First-principles data

compound, system, theory, remark, ΔE‡ relative to the separated reactants [eV]
amorphous SiO2 with 4.1 OH/nm², "reaction O-H* + AlMe2(OiPr) → O-AlMe2* + iPrOH (AlMe2(OiPr) = isopropoxodimethylaluminium) at a full inhibitor layer of bis(dimethylamino)dimethylsilane (bound by SiMe2(NMe2)2 + H* → SiC4H12N* + C2H7N; 2.1 per nm²), 1.45 nm² cell", HSE06-D3(BJ)//r²SCAN+rVV10, not checked against measurements; one patch of a glass that a learned potential made; the slab has a lower form; the top may be a constrained point on the way into the layer, -0.74